Task: estimate the r2SCAN+rVV10 result for the Tl (10-11)/MoP2 (010) interface.
Answer: ideal work of separation 1.07 J/m², smallest cross-interface atomic separation 2.96 Å and contact potential difference Φ(film) − Φ(substrate) -1.15 eV

Q: What does r2SCAN+rVV10 with HSE06 band edges give for LaCu2 (10-11)/KF (100) (remark: this method failed a lab check: a barrier's change between two metals on one substrate)?
A: The electron Schottky barrier is 1.04 eV and the hole Schottky barrier is 7.36 eV.

Task: estimate the r2SCAN+rVV10 result for the SiSe2 (110)/AgLaOS (001) interface.
Answer: ideal work of separation 0.478 J/m², smallest cross-interface atomic separation 2.66 Å and interfacial dipole shift -0.423 eV

Q: What does r2SCAN+rVV10 give for Fddd TiGe2(111) on I-42d ZnCN2(110) (remark: this method failed a lab check: work of separation)?
A: The ideal work of separation is 0.529 J/m².

Task: estimate the r2SCAN+rVV10 result for the Au (110)/GeS (001) interface, coincidence cell 3 (remark: this method failed a lab check: work of separation).
Answer: ideal work of separation 0.930 J/m²

Task: estimate the r2SCAN+rVV10 result for the CdTe (111)B/BaTe3 (100) interface.
Answer: smallest cross-interface atomic separation 2.74 Å

Task: estimate the r2SCAN+rVV10 result for P-3m1 Er2O2Se(01-11) on R3m InSe(0001).
Answer: ideal work of separation 0.350 J/m², smallest cross-interface atomic separation 3.11 Å and interfacial dipole shift 0.179 eV

Task: estimate the r2SCAN+rVV10 result for the Mo5Si3 (101)/orthorhombic BiVO4 (010) interface.
Answer: smallest cross-interface atomic separation 2.00 Å and interfacial dipole shift -0.522 eV

Task: estimate the r2SCAN+rVV10 with HSE06 band edges result for Cu (100)/AgAuF4 (100) (remark: this method failed a lab check: a barrier's change between two metals on one substrate).
Answer: electron Schottky barrier 1.40 eV and hole Schottky barrier 0.897 eV

Q: What does r2SCAN+rVV10 with HSE06 band edges give for SrZnF4 (001) on a GaAs (100) substrate?
A: The VBM of the film relative to the substrate is -6.74 eV and the CBM of the film relative to the substrate is -0.390 eV.

Q: What does r2SCAN+rVV10 with HSE06 band edges give for Na4OI2 (001) on a hexagonal MoS2 (0001) substrate?
A: The VBM of the film relative to the substrate is 0.181 eV and the CBM of the film relative to the substrate is 2.46 eV.

Q: What does r2SCAN+rVV10 with HSE06 band edges give for BP (110) on a NaCl (110) substrate?
A: The VBM of the film relative to the substrate is 3.78 eV and the CBM of the film relative to the substrate is -0.959 eV.

Q: What does HSE06 with spin–orbit coupling give for an In0.1875Al0.6875Ga0.125P/AlAs0.3125P0.6875 heterostructure on a (001) Al0.9375Ga0.0625P substrate?
A: The CBM of the second layer relative to the first layer is -0.130 eV, the VBM of the first layer relative to the second layer is -0.00684 eV, the calculated band gap Eg of the first layer is 2.13 eV and the calculated band gap Eg of the second layer is 1.99 eV.

Q: What does r2SCAN+rVV10 with HSE06 band edges give for Fd-3m La2Hf2O7(110) on Pnma YScO3(100)?
A: The VBM of the film relative to the substrate is 0.257 eV and the CBM of the film relative to the substrate is -0.142 eV.

Q: What does r2SCAN with HSE06 band edges give for the Re/Si (111) metal-semiconductor junction?
A: The electron Schottky barrier is 0.554 eV and the hole Schottky barrier is 0.565 eV.
Measurements on Re on Si find a Schottky barrier for electrons of 0.77 eV ((100) face, n-type Si, polycrystalline metal, I-V).

Task: estimate the HSE06 with spin–orbit coupling result for a GaAs0.125P0.875/Al0.875Ga0.125As heterostructure on a (001) GaAs substrate.
Answer: CBM of the second layer relative to the first layer 0.0825 eV, VBM of the first layer relative to the second layer 0.267 eV, calculated band gap Eg of the first layer 1.61 eV and calculated band gap Eg of the second layer 1.96 eV

Task: estimate the r2SCAN+rVV10 result for the PtSe2 (0001)/MoO3 (100) interface (remark: this method failed a lab check: work of separation).
Answer: ideal work of separation 0.239 J/m²

Q: What does r2SCAN+rVV10 give for the Cu2CdGeTe4 (001)/BP (100) interface?
A: The smallest cross-interface atomic separation is 2.11 Å.

Q: What does r2SCAN+rVV10 give for the WN (10-10)/Te (10-10) interface, coincidence cell 2 (remark: this method failed a lab check: work of separation)?
A: The ideal work of separation is 0.793 J/m².

Task: estimate the r2SCAN+rVV10 result for the Ni2Si (101)/RuAl (111) interface.
Answer: ideal work of separation 4.92 J/m², smallest cross-interface atomic separation 2.33 Å and contact potential difference Φ(film) − Φ(substrate) 0.368 eV

Task: estimate the r2SCAN+rVV10 result for the Cu (100)/cubic SrZrO3 (100) interface.
Answer: smallest cross-interface atomic separation 2.08 Å and interfacial dipole shift 2.05 eV

Q: What does DFT (r2SCAN) give for orthorhombic La2TiO5?
A: The volumetric mass density is 5.44 g/cc, the E_compound − E_competing phases is -24 meV atom⁻¹ and the cohesion energy is 7.02 eV per atom.
Experimentally, it has a density of 5500 kg/m³.

Q: What does HSE06 with spin–orbit coupling give for an Al0.5625Ga0.4375N/GaN heterostructure on a (0001) In0.125Ga0.875N substrate (remark: this method failed a lab check: barrier for holes)?
A: The VBM of the first layer relative to the second layer is -0.275 eV.

Q: What does DFT (r2SCAN) give for a Hf3Mg gate electrode on a-HfO2 (remark: a learned potential made the glass; this method failed a lab check: effective work function on HfO₂)?
A: The effective work function (EWF) is 3.39 eV.